DFT results

| crystal | space group | case | method | remark | defect formation energy at mid-gap [eV] |
|---|---|---|---|---|---|
| AgAuIn2O4 | P-6m2, hexagonal | Au vacancy, chemical potentials set by the host's decomposition products | r2SCAN with HSE06 band edges | - | 0.92 |
| LiBa2ReN4 | P21/m, monoclinic | Mg on the Li site, at the allowed chemical potentials that minimize its formation energy | r2SCAN with HSE06 band edges | - | -1.05 |
| beta-gallium(III) oxide | - | Pt on the Ga site, 4i site at (0.34, 0, 0.19), under the growth conditions most favorable for the defect | r2SCAN with HSE06 band edges | further charges may be stable | 0.24 |
| ZnIn2Se2S2 | P1, triclinic | N on the Se site, 1a (0.13, 0.64, 0.73), allowed μi giving the lowest defect ΔHf | r2SCAN+rVV10 with HSE06 band edges | - | 3.05 |
| Ag2Ga2TeS3 | C2 | Ga on Ag's site, in the growth that favours it most | r2SCAN with HSE06 band edges | further charges may be stable | 1.05 |
| CdPdF6 | R-3, rhombohedral | Ag on the Cd site, at the allowed chemical potentials that minimize its formation energy | r2SCAN with HSE06 band edges | - | 0.03 |
| Sr6YAl(BO3)6 | R-3 | Li on Sr's site, in the growth that favours it most | r2SCAN with HSE06 band edges | further charges may be stable | 0.13 |
| Cs2LiScCl6 | R-3m, rhombohedral | Cl vacancy, 18h site at (0.16, 0.84, 0.46), under the most favorable growth conditions for the defect | r2SCAN+rVV10 with HSE06 band edges | - | -0.94 |
| Bi6TeO12 | R-3, rhombohedral | N on the O site, 18f (0.04, 0.17, 0.88), growth conditions giving the lowest defect formation energy | r2SCAN+rVV10 with HSE06 band edges | - | 3.16 |
| scheelite calcium tungsten oxide | - | O vacancy, at the allowed chemical potentials that minimize its formation energy | r2SCAN with HSE06 band edges | further charges may be stable | 1.41 |
| Sr5CaAl2O8F2 | Fmm2, orthorhombic | S on the F site, at the allowed chemical potentials that minimize its formation energy | r2SCAN with HSE06 band edges | - | 2.12 |
| Ba2Al2O5 | Imma, orthorhombic | O vacancy, 4c site at fractional coordinates (0.25, 0.25, 0.25), growth optimized for forming this defect | r2SCAN with HSE06 band edges | further charges may be stable; The perfect crystal gains by a distortion that a defect or a carrier set off in another calculation, so it is probably unstable at 0 K, and these numbers are for the undistorted form; From another starting structure this defect rearranged the whole cell, so a lower form exists, its energies are upper limits, and its levels may be wrong | 0.83 |
| pyrite-type platinum diphosphide | - | Se on the P site, at the allowed chemical potentials that minimize its formation energy | r2SCAN with HSE06 band edges | further charges may be stable | 0.62 |
| Cu2InAlSe4 | I-42m, tetragonal | In on the Cu site, at the allowed chemical potentials that minimize its formation energy | r2SCAN with HSE06 band edges | further charges may be stable | 0.79 |
| Sc2S3 (scandium sesquisulfide) | P-1, triclinic | Zr on the Sc site, 2i site at (0.33, 0.84, 0.48), under the growth conditions most favorable for the defect | r2SCAN with HSE06 band edges | further charges may be stable | -0.52 |
| BiAl2Se4 | P4/nnc, tetragonal | S on the Se site, at the allowed chemical potentials that minimize its formation energy | r2SCAN+rVV10 with HSE06 band edges | - | 0.07 |
| alpha-dibismuth trimolybdenum dodecaoxide | - | Pb on the Bi site, 4e site at (0.09, 0.13, 0.42), most favorable growth conditions for the defect | r2SCAN with HSE06 band edges | further charges may be stable | 0.81 |
| CsNb4Br11 | Pmma, orthorhombic | S on the Br site, Wyckoff 4j, (x, y, z) = (0.09, 0.5, 0.22), defect E_f minimized over growth conditions | r2SCAN+rVV10 with HSE06 band edges | - | 0.55 |
| Cu2CdGeSeS3 | Cm, monoclinic | Fe on the Cu site, at the allowed chemical potentials that minimize its formation energy | r2SCAN with HSE06 band edges | further charges may be stable | 0.48 |
| HfS2 (hafnium disulphide) | P63/mmc, hexagonal | Hf self-interstitial, at the allowed chemical potentials that minimize its formation energy | r2SCAN+rVV10 with HSE06 band edges | further charges may be stable | -2.96 |
| SrWO4 (strontium tungstate) | P4/nbm, tetragonal | N on the O site, at the allowed chemical potentials that minimize its formation energy | r2SCAN with HSE06 band edges | - | 2.24 |
| TlLaGeSe4 | Pbca, orthorhombic | Zr on the La site, at the allowed chemical potentials that minimize its formation energy | r2SCAN+rVV10 with HSE06 band edges | - | 0.89 |
| In7AlP8 | F-43m, cubic | Al on the In site, 4a (0, 0, 0), allowed μi giving the lowest defect ΔHf | r2SCAN+rVV10 with HSE06 band edges | - | -0.06 |
| Cu2HfSe3 | C2/m, monoclinic | Hf self-interstitial, at the allowed chemical potentials that minimize its formation energy | r2SCAN with HSE06 band edges | further charges may be stable | 3.60 |